Calculations on N_O + F near the interface of amorphous SiO2 on amorphous InGaZnO4 (1.3 Å into the amorphous InGaZnO4 from interface 1) with HSE06 (remark: one site in one model; its depth differs with its charge) yield a net spin magnetic moment in charge state +6 of 0.00 Bohr magnetons.
With RPBE-D3(0) on r²SCAN+rVV10 geometries, we obtain for one P atom on free-standing single-layer 1H-MoS2 bearing one top-face O-for-S substitution (at the transition state for passing through) (remark: bonds of the sheet break open) a total spin magnetic moment of 1 Bohr magnetons.
With HSE06, we obtain for a Si vacancy near the SiO2/Si(111) interface (1.9 Å into the Si from interface 1, at a site bonded to 4 Si) (remark: one site in one model) a net spin magnetic moment in charge state -1 of 1 Bohr magnetons, a d(Si–Si), shortest across the vacancy in the -1 charge state of 2.58 Å and a largest atomic Hirshfeld spin population, on Si, charge state -1 of 0.42 Bohr magnetons.
With HSE06, we obtain for an O vacancy with 2 N in place of 2 O beside it near the interface of amorphous Al2O3 on bixbyite In2O3(001) (0.0 Å into the bixbyite In2O3 from interface 1) (remark: one site in one model; involves a charge at which two N have bonded as N2 or its anion) a net spin magnetic moment in charge state +6 of 0.00 Bohr magnetons.
With HSE06+D3(BJ), we obtain for V_W in the near-interface region of amorphous HfO2 on a WSe2 monolayer (3.2 Å into the monolayer WSe2 from interface 1, at a site bonded to 6 Se) (remark: one site in one model; the carrier is trapped on other atoms nearby; a broken-symmetry spin state) a net spin magnetic moment in charge state -4 of 0.00 Bohr magnetons, a d(Se–Se), shortest across the vacancy in the -4 charge state of 3.17 Å and a largest atomic Hirshfeld spin population, on W, charge state -4 of 0.54 Bohr magnetons.
With HSE06, we obtain for interstitial H near the interface of HfO2 on In-terminated InP(001) (4.5 Å into the InP from interface 2, the lower cation-terminated (001) face of InP against HfO2, bonded to 1 H at charge +1, bonded to 1 In at charge -1) (remark: one site in one model) a net spin magnetic moment in charge state 0 of 1 Bohr magnetons, a shortest bond length of the H atom, to P, charge state 0 of 1.417 Å, an atomic charge of H in the intrinsic atomic orbital basis, charge state 0 of 0.01 e and a largest atomic Hirshfeld spin population, on In, charge state 0 of 0.29 Bohr magnetons.
With HSE06, we obtain for a V_O–S pair near the orthorhombic Hf0.5Zr0.5O2(100)/amorphous SiO2 heterointerface (0.7 Å into the orthorhombic Hf0.5Zr0.5O2 from interface 1) (remark: one site in one model; the defect moves or rebonds away from this site) a net spin magnetic moment in charge state +5 of 1 Bohr magnetons, a shortest bond length of the S atom, to O, charge state +5 of 1.480 Å, an atomic charge of S in the intrinsic atomic orbital basis, charge state +5 of 1.80 e and a largest atomic Hirshfeld spin population, on Zr, charge state +5 of 0.40 Bohr magnetons.
With HSE06, we obtain for H interstitial near the interface of a-SiO2 and the (-201) face of β-phase Ga2O3 (1.5 Å into the amorphous SiO2 from interface 2, bonded to 1 O at charge +1, bonded to 1 Ga at charge -1) (remark: one site in one model; the H stays a proton, with its electrons on the stack's own atoms) a net spin magnetic moment in charge state 0 of 1 Bohr magnetons, a shortest bond length of the H atom, to O, charge state 0 of 0.965 Å, an atomic charge of H in the intrinsic atomic orbital basis, charge state 0 of 0.43 e and a largest atomic Hirshfeld spin population, on Ga, charge state 0 of 0.53 Bohr magnetons.
Calculations on an N vacancy with added H near the interface of SiO2 on the polar faces of GaN (1.3 Å into the GaN from interface 1, the Ga face, (0001), of GaN against SiO2) with HSE06 (remark: one site in one model; its depth differs with its charge) yield a net spin magnetic moment in charge state 0 of 0.00 Bohr magnetons, a shortest bond length of the H atom, to Ga, charge state 0 of 1.528 Å and an atomic charge of H in the intrinsic atomic orbital basis, charge state 0 of -0.06 e.
With HSE06, we obtain for an O vacancy with added Cl near the interface of Al2SiO5 on GaN(0001) (0.8 Å into the amorphous Al2SiO5 from interface 1, the Ga face, (0001), of GaN against Al2SiO5) (remark: one site in one model) a net spin magnetic moment in charge state +1 of 0.00 Bohr magnetons, a shortest bond length of the Cl atom, to Ga, charge state +1 of 2.177 Å and an atomic charge of Cl in the intrinsic atomic orbital basis, charge state +1 of -0.08 e.
Calculations on H at an interstitial site near the interface between the MoS2 monolayer and its amorphous HfO2 overlayer (0.4 Å into the monolayer MoS2 from interface 2, bonded to 1 O at charge +1, bonded to 1 S at charge -1) with HSE06+D3(BJ) (remark: one site in one model) yield a net spin magnetic moment in charge state +1 of 0.00 Bohr magnetons, a shortest bond length of the H atom, to O, charge state +1 of 0.961 Å and an atomic charge of H in the intrinsic atomic orbital basis, charge state +1 of 0.36 e.
Calculations on an O vacancy with Mg in place of Hf beside it near the interface of monoclinic HfO2(001) on amorphous SiO2 (0.7 Å into the monoclinic HfO2 from interface 1) with HSE06 (remark: one site in one model) yield a net spin magnetic moment in charge state -1 of 1 Bohr magnetons and a largest atomic Hirshfeld spin population, on Hf, charge state -1 of 0.59 Bohr magnetons.
Calculations on an Si₂=Se• centre in place of the Si₂=N• dangling bond near the interface of Si2N2O on Si(001) (0.4 Å into the amorphous Si2N2O from interface 1) with HSE06 (remark: one site in one model) yield a net spin magnetic moment in charge state 0 of 0.00 Bohr magnetons, a shortest bond length of the Se atom, to Si, charge state 0 of 2.205 Å and an atomic charge of Se in the intrinsic atomic orbital basis, charge state 0 of -0.27 e.
Calculations on P on Si's site with added H near the interface of HfO2/SiO2 on Si(001) (7.2 Å into the Si from interface 1, the upper (001) face of Si against SiO2) with HSE06 (remark: one site in one model; the passivant doesn't stay bonded at the defect) yield a net spin magnetic moment in charge state +2 of 0.00 Bohr magnetons.
With HSE06, we obtain for interstitial oxygen near the interface between amorphous HfO2 and the underlying amorphous InGa3Zn2O8 (5.9 Å into the amorphous InGa3Zn2O8 from interface 1, bonded to 1 Ga + 1 O + 1 Zn at charge 0, bonded to 3 Ga at charge -2) (remark: one site in one model) a net spin magnetic moment in charge state 0 of 0.00 Bohr magnetons, a shortest bond length of the O atom, to O, charge state 0 of 1.444 Å and an atomic charge of O in the intrinsic atomic orbital basis, charge state 0 of -0.53 e.
Calculations on interstitial oxygen near the interface between amorphous HfO2 and the underlying amorphous InGaZn4O7 (0.3 Å into the amorphous HfO2 from interface 2, bonded to 1 O at charge +2, bonded to 1 Hf + 1 In + 1 Zn at charge -2) with HSE06 (remark: one site in one model) yield a net spin magnetic moment in charge state -1 of 1 Bohr magnetons, a shortest bond length of the O atom, to Zn, charge state -1 of 1.999 Å, an atomic charge of O in the intrinsic atomic orbital basis, charge state -1 of -0.97 e and a largest atomic Hirshfeld spin population, on O, charge state -1 of 0.57 Bohr magnetons.
Calculations on silicon interstitial close to the SiO2/Si3N4 interface (1.8 Å into the amorphous SiO2 from interface 1, bonded to 1 N + 2 O + 1 Si at charge +2, bonded to 2 O + 2 Si at charge 0) with HSE06 (remark: one site in one model; the defect moves or rebonds away from this site) yield a net spin magnetic moment in charge state +2 of 0.00 Bohr magnetons, a shortest bond length of the Si atom, to O, charge state +2 of 1.632 Å and an atomic charge of Si in the intrinsic atomic orbital basis, charge state +2 of 1.22 e.
Calculations on V_Si near the interface of HfO2 over SiO2 on Si0.75Ge0.25(001) biaxially strained to Si (4.5 Å into the Si0.75Ge0.25 from interface 4, the lower (001) face of Si0.75Ge0.25 against SiO2, at a site bonded to 1 Ge + 3 Si) with HSE06 (remark: one site in one model) yield a net spin magnetic moment in charge state 0 of 0.00 Bohr magnetons and a d_min(Si-Ge) across the vacancy, q = 0 of 3.06 Å.
Calculations on nitrogen adatom on free-standing single-layer 1T-HfSe2 with HSE06 (remark: the same atoms are lower as another defect; such sites, shapes and spins missed their lab check) yield a total spin magnetisation (q = +1) of 0.0 Bohr magnetons, a distance from N to the nearest Se atom, charge state q = +1 of 1.90 Å, a z(N) − z(outer atomic plane), charge state q = +1 of 0.26 Å, a Bader charge of N for the defect in charge state +1 of -1.15 e, a total spin magnetisation (q = 0) of 1 Bohr magnetons and a distance from N to the nearest Se atom, charge state q = 0 of 1.82 Å.
Calculations on Sb-for-Hf substitution in a freestanding 1T-phase HfS2 monolayer with HSE06 (remark: such sites, shapes and spins missed their lab check) yield a total spin magnetisation (q = -1) of 0.0 Bohr magnetons, a distance from Sb to the nearest S atom, charge state q = -1 of 2.67 Å and a Bader charge of Sb for the defect in charge state -1 of 1.41 e.
Calculations on arsenic on the gallium site near the Al2O3/In0.5Ga0.5As(110) interface (0.9 Å into the In0.5Ga0.5As from interface 2, the lower (110) face of In0.5Ga0.5As against Al2O3, at a site bonded to 3 As + 1 O) with HSE06 (remark: one site in one model) yield a net spin magnetic moment in charge state 0 of 0.00 Bohr magnetons, a shortest bond length of the As atom, to As, charge state 0 of 2.449 Å and an atomic charge of As in the intrinsic atomic orbital basis, charge state 0 of 0.18 e.
With HSE06, we obtain for N on Si's site with added H near the interface of pseudomorphic Si0.75Ge0.25 on Si(001) (0.3 Å into the Si from interface 1) (remark: one site in one model) a net spin magnetic moment in charge state 0 of 0.00 Bohr magnetons.
With HSE06, we obtain for an As vacancy near the heterointerface of In0.5Al0.5As grown pseudomorphically on In0.5Ga0.5As(001) (3.7 Å into the In0.5Ga0.5As from interface 1, at a site bonded to 2 Ga + 2 In) (remark: one site in one model) a net spin magnetic moment in charge state -1 of 0.00 Bohr magnetons and a d_min(Ga-In) across the vacancy, q = -1 of 2.83 Å.
Calculations on the F-decorated V_O near the interface of SiO2 on Si0.5Ge0.5(001) strained to match Si (0.3 Å into the Si0.5Ge0.5 from interface 1) with HSE06 (remark: one site in one model) yield a net spin magnetic moment in charge state +1 of 0.00 Bohr magnetons, a shortest bond length of the F atom, to Si, charge state +1 of 1.793 Å and an atomic charge of F in the intrinsic atomic orbital basis, charge state +1 of -0.46 e.